Calculated properties

| compound | system | functional | remark | ΔEB(C 1s) w.r.t. perfect bulk (initial-state approx., 1 atom, 4.7 Å from defect center) [eV] |
|---|---|---|---|---|
| 4H-SiC | substitutional boron on the carbon site complexed with substitutional chlorine on the carbon site, 4H, 0 charge state, two C sites coordinated by 4 Si (1.88–1.90 Å) and by 4 Si (1.89 Å) respectively | DFT-r2SCAN | such values missed their lab check | -0.14 |